Computed values

r2SCAN+rVV10 predicts that MgAs2 (space group I4_122) has a density of 4.04 g/cm³, an energy above competing phases of 48 meV/atom and a cohesive energy of 3.06 eV/atom.

r2SCANh gives BaPdS2 (space group Cmcm) a computed band gap of 1.13 eV.

r2SCAN+rVV10 predicts that CeNiB4 (space group I4/mmm) has a net magnetic moment of 0.00 μB per atom.

HSE06 predicts that GaCrTeO6 (space group P4_2nm) has a computed band gap of 3.58 eV.

r2SCAN gives CaGaO(BO3) (space group Ccc2) a net magnetic moment of 0.00 μB per atom.

r2SCAN gives Ba8Sr7ZrO4(O2)14 (space group P1) a formation energy of -2.11 eV per atom.

DD-RSH-CAM with spin-orbit coupling predicts that LaInS3 (space group Pnma) has a computed excess of the least direct gap over the band gap by DD-RSH-CAM of 0.22 eV.

r2SCAN+U+rVV10 gives 2H-AgCoO2 a formation energy of -0.93 eV per atom.